Computed values

* K4AsF (R-3m): DFT-PBEsol formation energy -0.97 eV per atom
* gallium aluminum nitride (Ga5AlN6) (Cm): SevenNet-l3i5 (machine-learned potential) formation energy -0.66 eV per atom
* MgSnSe2 (P4mm): DFT (LDA) formation energy -0.56 eV per atom
* NbPtS2Se2 (P-6m2): PET-OMat-S (machine-learned potential) (remark: doubtful: it includes the strain energy of another functional's geometry) formation energy -0.47 eV per atom
* tungsten titanium oxide (WTiO4) (Cmmm): DFT-PBEsol (remark: doubtful: it includes the strain energy of another functional's geometry) formation energy -2.50 eV per atom
* TiMoSSe3 (P3m1): PBE+D3(BJ) formation energy -0.88 eV per atom
* intermetallic TiCoAl2 (P4/mmm): MACE-MPA-0 (machine-learned potential) formation energy -0.49 eV per atom
* Fe6PtPd (P4/mmm): DFT-PBEsol formation energy 0.04 eV per atom
* tantalum niobium oxide (TaNb3O8) (Pmmm): DFT-r2SCAN formation energy -2.81 eV per atom
* intermetallic Ir3Pt (Imm2): PET-MAD-S 1.6 (machine-learned potential) formation energy 0.12 eV per atom
* CuI, sheet: PET-OMat-S (machine-learned potential) formation energy -0.25 eV per atom
* BiAlPAs (P3m1): DFT-PBEsol formation energy -0.06 eV per atom
* TaMo3S5Te3 (Pm): PBE+D3(BJ) formation energy -0.68 eV per atom
* AsS (Fm-3m): DFT-PBEsol formation energy -0.01 eV per atom [experimental value: AsS (realgar (α), P21/c): formation enthalpy = -34.5 kJ/mol (298 K)]
* Cd4Mg4Te7Se (P3m1): DFT-PBEsol formation energy -0.62 eV per atom
* niobium nitride (NbN) (P6_3mc): PET-MAD-S 1.6 (machine-learned potential) formation energy -0.92 eV per atom [experimental value: NbN (phase not stated): formation enthalpy = -59 kcal/mol (298 K)]
* Na2CaH2Cl2 (P4/mmm): r²SCAN+D3(BJ) (remark: doubtful: it includes the strain energy of another functional's geometry) formation energy -1.30 eV per atom
* cobalt ruthenium silicide (Co2RuSi6) (Immm): DFT-PBE formation energy -0.39 eV per atom
* ScAlBN3 (P3m1): DFT-r2SCAN formation energy -1.08 eV per atom
* Pt3IrGeSi3 (Pm): optB88-vdW (remark: doubtful: it includes the strain energy of another functional's geometry) formation energy -0.56 eV per atom
* manganese platinum antimonide (MnPtSb) (P-43m): PET-OMat-S (machine-learned potential) formation energy -0.19 eV per atom
* Ge3HfO8 (C2/m): DFT-r2SCAN formation energy -2.31 eV per atom
* Ni3ZnTa2O9 (P3c1): PBE+U formation energy -2.29 eV per atom
* LuFe6Ge3Si3 (P-6m2): DFT-PBEsol formation energy -0.48 eV per atom
* manganese rhodium nitride (Mn3RhN) (Pm-3m): DFT-PBEsol (remark: doubtful) formation energy -0.26 eV per atom
* lead calcium titanium oxide (PbCaTi2O6) (I-42m): SCAN (remark: doubtful: it includes the strain energy of another functional's geometry) formation energy -3.03 eV per atom
* beryllium lead arsenide (BePbAs2) (R3m): DFT-PBE formation energy 0.06 eV per atom
* indium gold antimonide (InAuSb2) (P3m1): DFT-PBE (remark: doubtful: it includes the strain energy of another functional's geometry) formation energy 0.06 eV per atom
* K2VTa6O18 (C2/m): PBE+U formation energy -3.17 eV per atom
* Ti2Co3Ag (R-3m): optB88-vdW (remark: doubtful: it includes the strain energy of another functional's geometry) formation energy 0.00 eV per atom
* La4CdOS6 (P6_3mc): DFT (LDA) (remark: doubtful: it includes the strain energy of another functional's geometry) formation energy -2.26 eV per atom
* lutetium scandium fluoride (LuScF6) (P-3m1): SevenNet-l3i5+D3(BJ) (machine-learned potential) formation energy -4.06 eV per atom